Calculations on the band of the symmetric N-H stretch of NH2 bonded to Si (the lower in wavenumber of 2 such; one mode per cell) at the reacting site after the step N-H* + MoO2Cl2 → N-MoO2Cl* + HCl on dimerized Si(100)-(2×1) slab with one Si–NH2 and one Si–H bond per dimer (all Si–NH2 on the same side of the row) (in-plane cell area of 1.2 nm²) with DFT-PBEsol (remark: not checked against measurements; the product may have lower forms) yield an IIR per cell (E ⊥ surface) of 2.3 km/mol.
Calculations on the band of the antisymmetric C-H stretch of CH2 bonded to two C (mixed with the antisymmetric C-H stretch of CH2 bonded to C and Si; one mode per cell) at the reacting site after the step O-H* + Si(nPr)Cl3 → O-Si(nPr)Cl2* + HCl on α-cristobalite SiO2(101) surface with 4.9 single silanol groups per nm² (in-plane cell area of 1.6 nm²) with DFT-PBEsol (remark: not checked against measurements; the product may have lower forms; rough, from few k-points) yield an infrared band strength per cell, summed over the two in-plane axes of 2.2 km/mol.
With DFT-PBEsol, we obtain for the band of the antisymmetric Si-N stretch of NH bonded to two Si (mixed with the bend of NH bonded to two Si; motion of the slab's own bonds; 9 modes per cell) on β-Si3N4(0001) with surface densities of 6.0 nm⁻² for NH2 and 6.0 nm⁻² for NH (in-plane cell area of 1.5 nm²) (remark: not checked against measurements) an IIR per cell (E ⊥ surface) of 30 km/mol.
With DFT-PBEsol, we obtain for the band of the Ge-Cl stretch of Cl bonded to Ge (one mode per cell) at the reacting site after the step HfCl4 → HfCl3* + Cl* on Ge(100)-p(2×2) (clean, buckled dimers) (in-plane cell area of 1.3 nm²) (remark: not checked against measurements; the product may have lower forms; rough, from few k-points) an infrared band strength per cell, summed over the two in-plane axes of 19 km/mol.
With r²SCAN+rVV10, we obtain for the band of the bend of OH bonded to three Al (the higher in wavenumber of 2 such; one mode per cell) on a-Al2O3 (7.2 OH/nm²) (in-plane cell area of 1.1 nm²) (remark: not checked against measurements; one small patch, and a learned potential made the glass) an IIR per cell (E ⊥ surface) of 0.0 km/mol.